First-principles data

We ran r2SCAN meta-GGA on Ca3Pd3Ge [Cmcm] and found that its nearest-neighbour bond length d(Pd–Ge) is 2.53 angstrom, its minimum Pd–Pd interatomic distance is 2.72 angstrom and its nearest-neighbour bond length d(Ca–Pd) is 3.03 angstrom. When MnIrPtAl intermetallic [I-4m2, #119] is calculated with r2SCAN meta-GGA, the nearest-neighbour bond length d(Ir–Al) is 2.66 angstrom, the nearest-neighbour bond length d(Mn–Ir) is 2.66 angstrom and the nearest-neighbour bond length d(Mn–Pt) is 2.66 angstrom.